hexagonal Ag2O (P-3m1): theory against experiment

Lattice constant a: calculated: GGA-PBEsol 3.088 Å; GGA-PBE 3.196 Å; r²SCAN 3.178 Å; DFT-LDA 3.039 Å | expt.: 3.072 Å (CdI2 type (C6), high-pressure phase)
Lattice constant c: calculated: DFT-LDA 4.934 Å; GGA-PBEsol 4.974 Å; GGA-PBE 4.984 Å; r²SCAN 4.883 Å | expt.: 4.941 Å (anti-CdI2 type, high-temperature/high-pressure form)